Simulation summary

* bare Pt(111) slab, one impact of a neutral 6.8 eV Xe atom, angle to normal: 30°, impact parameters: 1.76 Å and 1.02 Å (two top-layer Pt atoms), slab temperature: 0 K, depth origin: topmost host atom, positive downward: r2SCAN molecular dynamics (remark: one trajectory, not a mean) ΔE_pot at 113.7 fs 2.53 eV, ΔE_pot at 149.7 fs 2.40 eV, ΔE_pot at 215.7 fs 2.40 eV, ΔE_pot at 245.7 fs 2.55 eV, ΔE_pot at 275.7 fs 2.35 eV, ΔE_pot at 335.7 fs 1.37 eV
* Si(100)-(2×1), with one NH2 and one H on each dimer, and every NH2 on the same side of the row, recoil ejection of SiH from the surface, kick along the outward normal to the group SiH as a whole, which has 3 Si-Si bonds to the surface and whose Si lies 2.28 Å below the highest atom, 1.18 nm² cell at 0 K, one trajectory after a recoil of 9.659 eV: r2SCAN molecular dynamics ΔE_pot at 6.85 fs 1.09 eV, ΔE_pot at 14.22 fs 3.29 eV, ΔE_pot at 22.77 fs 5.42 eV, ΔE_pot at 33.27 fs 6.37 eV, ΔE_pot at 46.27 fs 6.75 eV, ΔE_pot at 62.04 fs 6.82 eV